crystal; space group; case; method; remark; result
an isolated pair of neutral Ni and Pt atoms; -; lowest electronic state found, positive if the Pt end is positive; scalar-relativistic r²SCAN; -; "dipole moment (0.8 Å apart) 1.96 D; dipole moment (0.9 Å apart) 1.98 D; dipole moment (1 Å apart) 1.92 D; dipole moment (1.1 Å apart) 1.82 D; dipole moment (1.2 Å apart) 1.37 D; dipole moment (1.3 Å apart) 0.76 D"
Cu(110) slab with a single Ga-for-Cu substitution at 2.5 Å depth; -; -; rev-vdW-DF2; -; "height of Ga above the clean surface's top atoms -2.47 Å; displacement of Ga from the lattice site 0.00 Å; distance from Ga to the nearest Cu 2.51 Å; Bader charge of Ga 0.29 e; largest displacement of a host atom 0.04 Å"
amorphous SiO2 with 4.1 OH per nm²; -; "reaction [C6H4N3]* + Ru(EtCp)2 → EtCp* + [C6H4N3]Ru(EtCp) (Ru(EtCp)2 = bis(ethylcyclopentadienyl)ruthenium) at a full inhibitor layer of benzotriazole (bound by benzotriazole + OH* → C6H4N3* + H2O; 2.1 per nm²), less one molecule per cell,, 1.45 nm² cell, gas at 10 Pa"; transition-state theory on ωB97M-V//r²SCAN+rVV10; "not checked against measurements; from a constrained structure, not a true saddle; one patch of a glass that a learned potential made; the reference layer relaxed to a lower form; the slab has a lower form; with estimated vibrations"; log10 of the rate constant of the reaction from the adsorbed state in s⁻¹ (250 °C) -12.0
amorphous InGaZnO4 with 6.9 OH per nm²; -; "surface Zn atom (bonded to 3 O, and to O of the adsorbate; 1.0 Å below the adsorbate-free surface's top heavy atom) beside the adsorbed product of the step O-Mg(C5H5)* + H2O → O-Mg(OH)* + CpH (earlier: MgCp2 binds at O-H and loses Cp as CpH), coverage 0.86 per nm²"; r²SCAN on r²SCAN+rVV10 geometries; "one small patch, and a learned potential made the glass; the surface is metastable, as it has a lower form; the product may have lower forms"; "Bader charge of Zn (ground state) 1.32 e; Bader charge of Zn (with the core hole, counting its charge) 1.92 e"
gas-phase electron-impact dissociative ionization e + MoCl(CO) → Mo(CO)⁺ + Cl + 2e; -; -; ωB97M-V//ωB97X-D3(BJ); not checked against measurements; thermochemical threshold energy at 0 K 11.03 eV
Ta (elemental tantalum); Im3̄m, #229; fluorine hopping between interstitial positions, at the highest-energy saddle point for 3D diffusion, F coordinated by 4 Ta; DFT-r2SCAN; -; "Bader charge of F -0.87 e; Bader volume of F 8.2 Å³"
BaAg₂; P6/mmm, #191; r2SCAN-optimized geometry; LAK; -; "product ρλ of resistivity and mean free path (constant mean free path, along a) 20.1 ×10⁻¹⁶ Ω m²; product ρλ of resistivity and mean free path (constant mean free path, along c) 32.1 ×10⁻¹⁶ Ω m²; product ρλ of resistivity and mean free path (constant mean free path, from the conductivity's mean over directions) 23.0 ×10⁻¹⁶ Ω m²"
a 3-atom Mo cluster on TiN(111), with a full layer of O in the places of the next N, and H on one O in three; -; -; r²SCAN+rVV10; "an idealized termination; this method missed its lab check; reactions weren't searched for, so a lower one may exist"; energy of a form that breaks surface bonds, relative to the lowest intact form -1.98 eV
Al5/Al(111); -; prior to any reaction with the substrate; DFT-PBEsol; the same calculation in r2SCAN+rVV10 missed its lab check; energy of the heaped or upright form less the flat-lying form 0.44 eV
the gas-phase dissociative ionization e⁻ + CH2ClBr → CH2Cl + Br⁺ + 2 e⁻; -; -; ωB97M-V//ωB97X-D3(BJ); -; thermochemical threshold energy at 0 K 14.36 eV
elementary step CH₃CCHCCH₂* → CH₂CCHCCH₂* + H* on the Si-terminated (011) surface of PtSi (axes b < a < c); -; -; harmonic transition-state theory on r²SCAN+rVV10//rev-vdW-DF2; the same calculation in rev-vdW-DF2 missed its lab check on barriers; "log10 of the forward rate constant in s⁻¹ (200 °C) -3.9; log10 of the forward rate constant in s⁻¹ (300 °C) -1.0; log10 of the forward rate constant in s⁻¹ (400 °C) 1.1; log10 of the backward rate constant in s⁻¹ (300 °C, per site at unit coverages) 3.4"
amorphous WO₃ with 4.1 OH/nm² (model of the native oxide on W); -; reaction O-H* + butanal → O-(butanal·H)*, at a gas pressure of 10 Pa, in a 1.46 nm² simulation cell; transition-state theory on r²SCAN+rVV10; "this method missed its lab check on sticking probabilities; one patch of a glass that a learned potential made; the product can fall back, so it assumes a further step that takes 1 s"; "log10 of the net rate per site in s⁻¹, ignoring competing reactions (150 °C) -7.1; log10 of the net rate per site in s⁻¹, ignoring competing reactions (250 °C) -8.5; log10 of the net rate per site in s⁻¹, ignoring competing reactions (350 °C) -9.5; log10 of the net rate per site in s⁻¹, ignoring competing reactions (450 °C) -10.2"
monoclinic HfO₂(1̄11) ALD starting surface with 2.3 terminal hydroxyls and 2.3 bridging hydroxyls (OH) per nm²; -; reaction O-H* + HfCp2Me2 → O-Hf(C5H5)2Me* + CH4 (first ligand exchange), 1.31 nm² supercell; r²SCAN+rVV10; -; length of the new Hf-O bond in the product 1.95 Å
amorphous In-Ga-Zn oxide (In:Ga:Zn = 1:3:6); -; "O atom (bonded to 4 Zn; 3.81 Å from the defect) at interstitial H (charge +1; as a hydroxyl; nearest metals Zn at 2.5 Å, In at 2.5 Å, Zn at 2.8 Å, In at 2.8 Å and Zn at 2.8 Å)"; HSE06 on r²SCAN geometries; "such values missed their lab check; a learned potential made the glass"; quadrupole coupling C_Q of ¹⁷O -2.33 MHz
amorphous Al2O3 on amorphous InGaZn4O7; -; "In atom (bonded to 6 O at 2.13 to 2.31 Å; 6.2 Å into the amorphous InGaZn4O7 from the interface) in a stack"; DFT-HSE06; one small model of the interface; intrinsic-atomic-orbital (IAO) charge of In (ground state) 1.06 e
the aqueous oxidation of the Si-Si bond of SiH2(SiH3)-SiH3 (a cluster model of silicon) by HO2⁻; -; 3 further explicit waters, etchant at 1 mol/L, multistep oxidation; PBE0-D3(BJ)/SMD//B3LYP-D4; this method missed its lab check; "Gibbs energy barrier at 25 °C (largest rise from the reactants or any minimum reached first) 42.9 kJ/mol; log10 of the Eyring rate per bond in s⁻¹ (25 °C, 1 mol/L of etchant) 5.3"
the gas-phase reaction Mo(NtBu)2(StBu)2 + H2 → Mo(NtBu)2H(StBu) + tBuSH; -; -; ωB97M-V//PBE0-D3(BJ); not checked against measurements; "activation enthalpy at 298 K (one step, from separated reactants) 131.7 kJ/mol; Gibbs energy of activation at 298 K and 1 bar (one step, from separated reactants) 166 kJ/mol; Gibbs energy of activation at 500 K and 1 bar (one step, from separated reactants) 190 kJ/mol; Gibbs energy of activation at 700 K and 1 bar (one step, from separated reactants) 215 kJ/mol"
an O vacancy holding two H in amorphous Ga-Zn oxide (Ga:Zn = 1:2); -; -; DFT-r2SCAN; "a learned potential made the glass; not checked against measurements"; "standard deviation over sites of the lowest single-hop barrier (charge 0, H moves among the metals) 0.24 eV; standard deviation over sites of the lowest single-hop barrier (charge 0, from two H on metals to one H on metal and a hydroxyl) 0.33 eV; standard deviation over sites of the lowest single-hop barrier (charge 0, from two H on metals to H2) 0.40 eV"
an adatom of Pt on free-standing monolayer h-BN; -; -; rev-vdW-DF2; -; most stable charge with Fermi level in mid gap 0.00 e
hexagonal gallium mononitride; -; substitutional fluorine impurity at the nitrogen site neighboring a missing gallium atom, total magnetic moment 2 μB for q = +1 and 1 μB for q = 0; DD-r²SCAN; "the spin is unsure; such values missed their lab check"; "relaxation energy (charge +1, from the geometry of charge 0) 0.57 eV; Huang Rhys factor (charge +1, from the geometry of charge 0) 14; effective phonon energy (charge +1, along the +1/0 configuration coordinate) 35 meV; relaxation energy (charge 0, from the geometry of charge +1) 0.65 eV; Huang Rhys factor (charge 0, from the geometry of charge +1) 15; effective phonon energy (charge 0, along the +1/0 configuration coordinate) 38 meV"
zinc-blende InP; F-43m; Bi on P's site, neutral; DFT-r2SCAN; -; displacement of Bi from the lattice site 0.00 Å
t-HfO₂:Be (P42/nmc) with 6.25% Be on the cation sublattice and 3.12% charge-compensating V_O on the O sublattice; -; zero stress, one Hf₃₀Be₂O₆₂ special quasirandom structure (SQS); r²SCAN+rVV10; "not checked against measurements; the tetragonal cell is distorted, and is tetragonal only on average"; "Hill bulk modulus 206 GPa; Hill shear modulus 75 GPa"
clean (0001) facet of Ru; -; "reaction CoCp(CO)2 → Co(C5H5)(CO)* + CO* (CoCp(CO)2 = dicarbonyl(cyclopentadienyl)cobalt) at a full inhibitor layer of bis(dimethylamino)dimethylsilane (bound by SiMe2(NMe2)2 → SiC6H17N2* + ½ H2; 1.9 per nm²), less one molecule per cell,, at a gas pressure of 10 Pa, in a 1.57 nm² simulation cell"; transition-state theory on r²SCAN+rVV10; "not checked against measurements; from a constrained structure, not a true saddle; with estimated vibrations"; "Arrhenius activation energy of the reaction from the adsorbed state (250 °C) 0.17 eV; log10 of the prefactor of the reaction from the adsorbed state in s⁻¹ (250 °C) 13.1; log10 of the rate constant of the reaction from the adsorbed state in s⁻¹ (250 °C) 11.4; log10 of the reverse rate constant in s⁻¹ (250 °C) 7.9; log10 of the forward rate per site in s⁻¹, ignoring the reverse reaction (250 °C) 4.2"
single C-for-Al substitution 2.1 Å under the mixed Al–Ru termination of RuAl(110); -; C displaced from the lattice site after relaxation; r²SCAN+rVV10 on rescaled rev-vdW-DF2 geometries; "the same calculation in rev-vdW-DF2 missed its lab check on pure metals; the slab may have a lower magnetic state; metastable, as a structure with a displaced host atom lies lower"; "substitution energy (C taken from gaseous CH4 minus 2 H2, Al returned to solid Al) 4.92 eV; segregation energy (from the like site 4.2 Å deep, negative if this site is favored) -0.27 eV"